First-principles data

Q: What does DFT-r2SCAN give for Sr6Nb2O11 (space group P1)?
A: The volumetric mass density is 5.03 g cm⁻³, the energy relative to competing phases is -7 meV per atom and the cohesion energy is 6.03 eV atom⁻¹.

Task: estimate the DFT-r2SCAN result for Ag₂MgSr (space group P6₃/mmc, No. 194).
Answer: volumetric mass density 5.21 g cm⁻³, energy relative to competing phases 17 meV per atom, cohesion energy 2.54 eV atom⁻¹ and total density of states (TDOS) at EF 0.45 per eV per atom

Task: estimate the DFT-r2SCAN result for Ir₂NdSi₂ (space group P4/nmm, No. 129).
Answer: volumetric mass density 11.32 g cm⁻³, energy relative to competing phases 26 meV per atom and total density of states (TDOS) at EF 0.48 per eV per atom

Q: What does DFT-r2SCAN give for Pb₂OF₂ (space group P4₂/nmc, No. 137)?
A: The volumetric mass density is 8.08 g cm⁻³, the energy relative to competing phases is -12 meV per atom and the cohesion energy is 4.09 eV atom⁻¹.
In the lab, Pb2OF2 (P42/nmc) shows a density of 8.16 g/cm³ (single crystal, measured density).

Task: estimate the DFT-r2SCAN result for beta-Sr2SiO4 (space group P21/c).
Answer: volumetric mass density 4.54 g cm⁻³, energy relative to competing phases -59 meV per atom and cohesion energy 6.10 eV atom⁻¹
In experiments on Sr2SiO4 (phase not stated), the density is 4.5 g/cm³.

Q: What does DFT-r2SCAN give for Pt₃Te₂ (space group Cmcm, No. 63)?
A: The volumetric mass density is 13.99 g cm⁻³, the energy relative to competing phases is 238 meV per atom, the cohesion energy is 4.38 eV atom⁻¹ and the total density of states (TDOS) at EF is 0.44 per eV per atom.

Task: estimate the DFT-PBEsol result for Cu₂YSi₂ (space group I4/mmm, No. 139).
Answer: volumetric mass density 5.92 g cm⁻³, energy relative to competing phases -102 meV per atom and total density of states (TDOS) at EF 0.24 per eV per atom

Q: What does DFT-r2SCAN give for TmAgTe2 (space group P3m1)?
A: The volumetric mass density is 7.08 g cm⁻³ and the energy relative to competing phases is 25 meV per atom.
When it is measured, the density is 7.93 g/cm³ (trigonal, CuScS2 type, X-ray).

Task: estimate the r2SCAN+U result for Co₂Na₇RbO₆ (space group C2/m, No. 12).
Answer: volumetric mass density 3.06 g cm⁻³ and energy relative to competing phases -5 meV per atom

Task: estimate the r2SCAN+rVV10 result for Sc₃S₂ (space group R3̄m, No. 166).
Answer: volumetric mass density 3.41 g cm⁻³, energy relative to competing phases 10 meV per atom, cohesion energy 5.48 eV atom⁻¹ and total density of states (TDOS) at EF 0.55 per eV per atom

Task: estimate the DFT-r2SCAN result for ZnCd₂MgTe₄ (space group I4̄, No. 82).
Answer: volumetric mass density 5.16 g cm⁻³, energy relative to competing phases 7 meV per atom and cohesion energy 2.48 eV atom⁻¹

Q: What does DFT-r2SCAN give for C15 Al₂Ca (space group Fd3̄m, No. 227)?
A: The volumetric mass density is 2.46 g cm⁻³, the energy relative to competing phases is -31 meV per atom, the cohesion energy is 3.45 eV atom⁻¹ and the total density of states (TDOS) at EF is 0.41 per eV per atom.
Experiment gives it a density of 2.405 g/cm³ (X-ray density).

Task: estimate the DFT-r2SCAN result for HfMnGe (space group Pnma).
Answer: volumetric mass density 10.27 g cm⁻³, energy relative to competing phases 9 meV per atom, cohesion energy 5.11 eV atom⁻¹ and total density of states (TDOS) at EF 0.26 per eV per atom

Task: estimate the DFT-r2SCAN result for CdPr₃N (space group I4/mcm, No. 140) (without spin polarization).
Answer: volumetric mass density 7.00 g cm⁻³ and total density of states (TDOS) at EF 0.302 per eV per atom

Q: What does DFT-r2SCAN give for GaSc₂Si (space group P2₁/m, No. 11)?
A: The volumetric mass density is 4.10 g cm⁻³, the energy relative to competing phases is -12 meV per atom and the total density of states (TDOS) at EF is 0.61 per eV per atom.

Task: estimate the DFT-r2SCAN result for Sc2AlN (space group C2/c).
Answer: volumetric mass density 3.37 g cm⁻³, energy relative to competing phases 116 meV per atom, cohesion energy 5.35 eV atom⁻¹ and total density of states (TDOS) at EF 0.33 per eV per atom

Task: estimate the r2SCAN+rVV10 result for Mg₅Te₄S (space group I4̄m2, No. 119).
Answer: volumetric mass density 3.58 g cm⁻³, energy relative to competing phases 38 meV per atom and cohesion energy 3.33 eV atom⁻¹

Task: estimate the r2SCAN+U result for popovite (Cu₅O₁₀As₂).
Answer: volumetric mass density 5.30 g cm⁻³ and energy relative to competing phases 8 meV per atom

Task: estimate the DFT-r2SCAN result for AuPdSr (space group Imma, No. 74).
Answer: volumetric mass density 10.12 g cm⁻³, cohesion energy 3.81 eV atom⁻¹ and total density of states (TDOS) at EF 0.236 per eV per atom

Q: What does r2SCAN+rVV10 give for SnNi₅As₂ (space group I4/mmm, No. 139)?
A: The volumetric mass density is 7.75 g cm⁻³, the energy relative to competing phases is 134 meV per atom, the cohesion energy is 4.39 eV atom⁻¹ and the total density of states (TDOS) at EF is 0.33 per eV per atom.

Task: estimate the DFT-HSE06 result for SrPrVO4 (space group I4mm).
Answer: volumetric mass density 6.13 g cm⁻³ and energy relative to competing phases 5 meV per atom

Task: estimate the DFT-r2SCAN result for AlYSe₃ (space group Pm, No. 6).
Answer: volumetric mass density 4.12 g cm⁻³, energy relative to competing phases 16 meV per atom and cohesion energy 4.65 eV atom⁻¹

Task: estimate the DFT-r2SCAN result for Sc2MgIr3 (space group Cmmm).
Answer: volumetric mass density 12.01 g cm⁻³, energy relative to competing phases 0 meV per atom, cohesion energy 6.08 eV atom⁻¹ and total density of states (TDOS) at EF 0.31 per eV per atom

Task: estimate the r2SCAN+rVV10 result for AlI₃Cl₄ (space group Pmn2₁, No. 31).
Answer: volumetric mass density 3.26 g cm⁻³, energy relative to competing phases 59 meV per atom and cohesion energy 2.61 eV atom⁻¹

Q: What does vdW-DF3-opt2 give for Pb₂HgSb₂ (space group R3̄m, No. 166)?
A: The volumetric mass density is 9.36 g cm⁻³, the energy relative to competing phases is 82 meV per atom and the total density of states (TDOS) at EF is 0.46 per eV per atom.

Task: estimate the r2SCAN+rVV10 result for AgErTe₂ (space group P3m1, No. 156).
Answer: volumetric mass density 7.16 g cm⁻³ and energy relative to competing phases 35 meV per atom
Experimentally, it has a density of 7.8 g/cm³ (trigonal, CuScS2 type, single crystal, X-ray).

Q: What does DFT-r2SCAN give for defect chalcopyrite CdAl2Se4 (space group I-4)?
A: The volumetric mass density is 4.39 g cm⁻³, the energy relative to competing phases is -24 meV per atom and the cohesion energy is 3.60 eV atom⁻¹.
Experiment gives it a density of 4.54 g/cm³ (defect chalcopyrite).

Q: What does DFT-r2SCAN give for TaCoNi2 (space group Pmmn)?
A: The volumetric mass density is 12.33 g cm⁻³, the energy relative to competing phases is 3 meV per atom, the cohesion energy is 5.73 eV atom⁻¹ and the total density of states (TDOS) at EF is 0.39 per eV per atom.

Q: What does DFT-r2SCAN give for o-Fe₃B?
A: The volumetric mass density is 7.47 g cm⁻³, the energy relative to competing phases is 21 meV per atom and the cohesion energy is 5.20 eV atom⁻¹.
In experiments on Fe3B (phase not stated), the density is 7.383 g/cm³ (X-ray).

Task: estimate the DFT-r2SCAN result for SnIn₅Sb₃Te (space group P1, No. 1).
Answer: volumetric mass density 5.50 g cm⁻³, energy relative to competing phases 5 meV per atom and cohesion energy 2.75 eV atom⁻¹

Task: estimate the r2SCANh result for DyAsO4 (space group I41/amd).
Answer: volumetric mass density 6.44 g cm⁻³ and energy relative to competing phases -248 meV per atom

Q: What does DFT-r2SCAN give for Y₆As₅ (space group C2/m, No. 12)?
A: The volumetric mass density is 5.21 g cm⁻³, the energy relative to competing phases is 20 meV per atom, the cohesion energy is 5.19 eV atom⁻¹ and the total density of states (TDOS) at EF is 0.25 per eV per atom.